First-principles data

* clean m-ZrO2(-111), C atom (in C12H10Co2O6; bonded to O and Co; one of 5 alike) of reacted dicobalt hexacarbonyl tert-butylacetylene (rearranged), coverage 0.75 per nm²: HSE06 ΔSCF on r²SCAN+rVV10 geometries (remark: not checked against measurements; other products may be lower; less sure, as electrons probably drifted into a level that the hole pulls down) core-level C 1s binding-energy shift (relative to C bonded to O and Co in gaseous CCTBA, a mean over 6 such atoms) -0.19 eV
* β-Si3N4 (0001) with surface densities of 6.0 nm⁻² for OH and 6.0 nm⁻² for NH, C atom (bonded to 2 H, C and Ga; one of 3 alike) of intact adsorbed GaEt3, coverage 0.67 per nm²: HSE06 ΔSCF on r²SCAN+rVV10 geometries (remark: not checked against measurements; the surface is metastable, as it has a lower form) core-level binding-energy shift of C 1s with respect to C bonded to 2 H, C and Ga in GaEt3 vapor -0.89 eV
* clean (010) surface of β-Ga2O3, C atom (in C2H6Ga; bonded to 3 H and Ga; C-Ga 1.94 Å) of reacted GaMe3 (split into C2H6Ga (on O) and CH3 (on Ga)), coverage 0.73 per nm²: HSE06 ΔSCF on r²SCAN+rVV10 geometries (remark: not checked against measurements; the surface is metastable, as it has a lower form; other products may be lower) C 1s XPS chemical shift vs. gas-phase Ga(CH3)3 (C bonded to 3 H and Ga) -0.26 eV
* clean a-Al2O3 slab, C atom (in C5H7O2; bonded to O and 2 C; one of 2 alike) of reacted acetylacetone (enol) (split into C5H7O2 (on Al) and H (on O)), coverage 0.90 per nm²: HSE06 ΔSCF on r²SCAN+rVV10 geometries (remark: not checked against measurements; one small patch, and a learned potential made the glass; other products may be lower; less sure, as electrons probably drifted into a level that the hole pulls down) ΔEB(C 1s) relative to C bonded to O and 2 C in the free Hacac molecule, C–O 1.25 Å, C–C 1.43–1.50 Å 0.52 eV
* low-cristobalite SiO2 (101) facet carrying trimethylsilyloxy groups at 2.4/nm² and OH at 2.4/nm², C atom (in a molecule with no bond to the surface; bonded to 2 H and 2 C) of intact adsorbed (3-aminopropyl)triethoxysilane, coverage 0.61 per nm²: r²SCAN ΔSCF on r²SCAN+rVV10 geometries (remark: not checked against measurements; one of several forms of this termination) core-level C 1s binding-energy shift (relative to C bonded to 2 H and 2 C in gaseous APTES) -0.48 eV, initial-state part of the C 1s shift (relative to C bonded to 2 H and 2 C in gaseous APTES) 0.34 eV, final-state (screening) part of the C 1s shift (relative to C bonded to 2 H and 2 C in gaseous APTES) -0.82 eV
* hydroxyl-covered monoclinic HfO2(-111) with OH densities of 2.3 nm⁻² (terminal) and 2.3 nm⁻² (bridging), C atom (bonded to 3 H and C; one of 2 alike) of intact adsorbed acetylacetone (enol), coverage 0.76 per nm²: HSE06 ΔSCF on r²SCAN+rVV10 geometries (remark: not checked against measurements; at best metastable, as a reacted form is lower; a bond of the surface opens) ΔBE(C 1s) relative to the C bonded to 3 H and C in gaseous acacH, average of 2 such atoms -1.42 eV
* SiO2/4H-SiC(1-100), C atom (bonded to 3 Si at 1.78 to 1.79 Å; 3.4 Å from the defect's centre; 1.2 Å into the 4H-SiC from the interface) at interstitial C (charge -1; spin moment 1 μB; 1.2 Å into the amorphous SiO2 from the interface) in a stack: HSE06 ΔSCF (remark: atoms' shifts narrowly missed their lab check; one small model of the interface; the mean of any spin-split line) defect-induced shift in the C 1s binding energy of the same atom -3.85 eV
* 4H-SiC [P63mc], S on C's site next to a vacancy of C, 4H polytype, charge 0, on the C site with 4 Si at 1.88 to 1.90 Å, atom: C with 4 Si at 1.86 to 2.20 Å, 3.0 Å from the defect: PBEsol ΔSCF on r²SCAN geometries (remark: such values missed their lab check) C 1s binding energy shift with respect to the corresponding site in the pristine bulk -0.45 eV, C 1s core-level binding energy shift relative to the average over C sites in the perfect crystal -0.42 eV